Benchmark for Pt3Ga (I4/mcm)

Lattice constant a
- calculated, PBEsol: 5.473 Å
- calculated, r2SCAN: 5.497 Å
- measured: 5.492 Å (γ1', SiU3 type)

Lattice constant c
- calculated, PBEsol: 7.876 Å
- calculated, r2SCAN: 7.928 Å
- measured: 7.81 Å (γ1', SiU3 type)